First-principles data

α-Al2O3 (R-3c), Zn on Al's site next to a vacancy of O, charge +1, atom: Al with 5 O at 1.79 to 1.94 Å, 2.1 Å from the defect; r2SCAN ΔSCF (remark: such values missed their lab check, which had only other elements); E_B(Al 2p) − E_B(Al 2p, perfect crystal): 0.73 eV; initial-state Al 2p binding-energy shift with respect to the pristine crystal: 0.75 eV; core-hole screening component of the aluminum 2p XPS chemical shift vs. the defect-free crystal: -0.02 eV